{"formula": "amorphous Si3N4 with 4.3 NH2 and 4.3 NH per nm² versus amorphous SiO2 with 4.1 OH per nm²", "case": "initial uptake of HfCl4 after the inhibitor acetic acid (100 Pa; a full layer wherever it stays), precursor at 10 Pa", "xc": "transition-state theory on optB88-vdW//r2SCAN+rVV10 (no better than guessing on published processes)", "remark": "r2SCAN+rVV10 missed its lab check on sticking probabilities; first steps on ideal surfaces, not a film's selectivity; one patch of a glass that a learned potential made; the limits are for a further step that takes 1 s or no time; the slab has a lower form; this approach missed its lab check on selectivity; uptake on Si3N4 may be too high; uptake on SiO2 may be too low", "lower limit of log10 of the uptake rate on Si3N4 over that on SiO2 (150 °C)": 0.0, "upper limit of log10 of the uptake rate on Si3N4 over that on SiO2 (150 °C)": 2.3}